Computed values

r2SCAN+rVV10 run on monoclinic Rb2(NO2)I (Cm) finished: volume = 29.5 Å³ per atom
r2SCAN+rVV10 run on TaNbCCl2 (R3m) finished: volume = 15.8 Å³ per atom
r²SCAN run on Cs2WO4 (C2) finished: volume = 31.2 Å³ per atom
r²SCAN run on tetragonal ordered Sr0.5Ca0.5Tl7 (P4/mmm) finished: volume = 29.6 Å³ per atom